Calculations on the F_i–Sn_Ga complex in monoclinic ZnGaInO4 [P2/m] (cation-ordered supercell, global-minimum configuration found per charge state) with HSE (remark: not checked against measurements) yield a relaxation volume of the defect with charge 0 of 14.3 Å³, a slope of the defect formation energy versus biaxial strain in the (001) plane (tensile positive) for charge state 0 of -186 meV/% and a formation energy change per unit tensile strain under [100] uniaxial stress, defect charge 0 of -57 meV/%.
Calculations on the reaction O-H* + Ru(EtCp)2 → O-Ru(EtCp)* + EtCpH (Ru(EtCp)2 = bis(ethylcyclopentadienyl)ruthenium) at a full inhibitor layer of 1,3-dimethylimidazol-2-ylidene (bound by IMe + H* → C5H9N2*; 0.7 per nm²) on methylated amorphous SiO2 with 2.8 Si-CH3/nm² and 1.4 OH/nm² (model of SiOCH) (1.45 nm² supercell, gas pressure 10 Pa) with transition-state theory on rev-vdW-DF2//r2SCAN+rVV10 (remark: not checked against measurements; one patch of a glass that a learned potential made; the slab may have a lower form; with estimated vibrations) yield a lg(r_net / s⁻¹) per site, competing pathways excluded, T = 150 °C of -19.5, a lg(r_net / s⁻¹) per site, competing pathways excluded, T = 250 °C of -15.1 and a lg(r_net / s⁻¹) per site, competing pathways excluded, T = 350 °C of -12.5.